DFT results

At the PBEsol level, Ni substituting for Al at the Σ5 (310)[001] symmetric tilt grain boundary in CsCl-type RuAl (1.18 solute atoms per nm²) (remark: not checked against measurements) shows a segregation energy from the same sort of site in bulk RuAl (negative if bound) at the most stable site of -0.58 eV.